Within rev-vdW-DF2//r2SCAN+rVV10, acetic acid adsorbed on hydroxylated anatase TiO2(001), with 4.7 terminal OH per nm² (coverage 0.78 per nm², intact) (remark: not checked against measurements; the real surface's reconstruction is left out) is found to have an adsorption energy E$_{ads}$ (negative = exothermic) of -0.79 eV.

CO adsorbed on the (111) face of NiSi terminated by both nickel and silicon and already bearing 5.2 silicon adatoms per square nanometer (1.16 nm² cell) was studied in RPBE//rev-vdW-DF2 (remark: the same calculation in rev-vdW-DF2 missed its lab check on clean surfaces), where its E$_{ads}$ (negative if bound) equals -0.51 eV and its E$_{ads}$ − E$_{ads}$(clean surface), positive if weaker equals 0.18 eV.

HF adsorbed on Cl-terminated Ge(100)-(2×1) with one Cl per dimer atom (coverage 0.78 per nm², intact) was studied in rev-vdW-DF2//r2SCAN+rVV10 (remark: not checked against measurements), where its adsorption energy E$_{ads}$ (negative = exothermic) equals -0.34 eV.

Within CCSD(T)-corrected RPA+rSE//r2SCAN+rVV10, SiH$_4$ adsorbed on the β-Si$_3$N$_4$(0001) surface bearing 6.0 Cl and 6.0 NH groups per nm² (coverage 0.67 per nm², intact) (remark: not checked against measurements) is found to have an adsorption energy E$_{ads}$ (negative = exothermic) of -0.15 eV.

CH$_3$CH$_2$I on Mo(110) was studied in r2SCAN+rVV10//rev-vdW-DF2 (remark: the same calculation in rev-vdW-DF2 missed its lab check), where its E$_{ads}$ (negative if bound) equals -1.55 eV and its formation energy referenced to gas-phase CH$_4$, HI and H$_2$ equals -0.17 eV.

Co(CO)$_3$(NO) on Si(100)(2×1) with a single OH and a single H on each dimer, the OH groups aligned on one side of the row (coverage 0.85 per nm², intact) was studied in RPBE-D3//r2SCAN+rVV10 (remark: not checked against measurements; at best metastable, as a reacted form is lower in r2SCAN+rVV10), where its adsorption energy E$_{ads}$ (negative = exothermic) equals -0.38 eV.

atomic Br adsorbed on hydroxylated α-Al2O3(0001), with 15.3 bridging OH per nm² (coverage 0.73 per nm²) was studied in ωB97M-V//r2SCAN+rVV10 (remark: not checked against measurements), where its adsorption energy E$_{ads}$ (negative = exothermic) equals -0.65 eV and its adsorption energy with respect to 1/2 Br$_2$(g) equals 0.37 eV.

Ta(NtBu)(NEt2)3 adsorbed on bare Ru(0001) (coverage 0.63 per nm², intact) was studied in r2SCAN+rVV10 (remark: this method missed its lab check), where its adsorption energy E$_{ads}$ (negative = exothermic) equals -3.57 eV.

the Al-terminated γ-TiAl(110) surface with adsorbed Al(CH$_3$CH(CH$_2$)CH$_3$)2F was studied in optB88-vdW//rev-vdW-DF2 (remark: the same calculation in rev-vdW-DF2 missed its lab check), where its E$_{ads}$ (negative if bound) equals -1.77 eV and its ΔE$_f$ [Al(s), CH$_4$(g), HF(g), H$_2$(g) reference] equals 1.77 eV.

HfCp(NMe2)3 adsorbed on bare Rh(111) (coverage 1.01 per nm², intact) was studied in vdW-DF2 (remark: the same calculation in r2SCAN+rVV10 missed its lab check), where its adsorption energy E$_{ads}$ (negative = exothermic) equals -1.41 eV.

CH3CH2CHCH2 adsorbed on Ir(211) was studied in RPBE//rev-vdW-DF2 (remark: the same calculation in rev-vdW-DF2 missed its lab check), where its E$_{ads}$ (negative if bound) equals -1.02 eV and its formation energy relative to CH$_4$(g) and H$_2$(g) equals 2.81 eV.

Within optB88-vdW//rev-vdW-DF2, Ta(CH$_3$O)$_5$ adsorbed on the Al-terminated (110) face of Al$_3$Ta after preadsorption of 7.5 CH$_3$ species per nm² (1.86 nm² cell) (remark: the same calculation in rev-vdW-DF2 missed its lab check on clean surfaces) is found to have an E$_{ads}$ (negative if bound) of -0.84 eV.